## the aqueous cleavage of the Si-O bond of Si(OSiH3)2(OH)-OSiH3 (a cluster model of SiO2) by HF with HCl, 3 further explicit waters, etchant at 1 mol/L, its parts already together, associative path
ωB97M-V/C-PCM//B3LYP-D4 results
remark: this method missed its lab check; in ωB97M-V/SMD it lies below a neighboring minimum, so is no barrier from that side
G_rel of the 2nd TS (H transfer, 25 °C, reference: reactants at infinite separation): 38.9 kJ/mol

## hydrolytic Si–N scission mediated by aqueous NH₃ in a Si(OH)₃-NH₂ cluster representing silicon nitride, with 3 extra explicit water molecules and 1 M etchant, via an associative route
LC-ωPBE-D3(BJ)/SMD//B3LYP-D4 results
remark: this method missed its lab check; in ωB97M-V/SMD it lies below a neighboring minimum, so is no barrier from that side
G_rel of the 2nd TS (H transfer, 25 °C, reference: reactants at infinite separation): 6.8 kJ/mol

## aqueous cleavage of the Hf-O bond of Hf(OH)3-OTi(OH)3 (a cluster model of doped or mixed HfO2) by HF with H3O⁺, extra explicit H2O: 3, etchant: 1 mol/L, preassociated, pathway: metal binds incoming ligand first
ωB97M-V/C-PCM//B3LYP-D4 results
remark: this method missed its lab check; in ωB97M-V/SMD it lies below a neighboring minimum, so is no barrier from that side; includes the metal's uptake of water; the metal may hold too few waters; forms with a further bridge, which can be much lower, were left out
ΔG(separated reactants → TS2) at 25 °C with 2 H transfers in TS2: -115.4 kJ/mol

## aqueous cleavage of the Si-O bond of SiH2(OSiH3)-OSiH3 (a cluster model of hydrogen silsesquioxane) by water (helped by H3PO4), with 3 extra explicit water molecules and 1 M etchant, via an associative route
PBE0-D3(BJ)/SMD//B3LYP-D4 results
remark: this method missed its lab check; in ωB97M-V/SMD it lies below a neighboring minimum, so is no barrier from that side
ΔG(separated reactants → TS2) for Si–O bond cleavage with transfer of hydrogen at 25 °C: 66.2 kJ/mol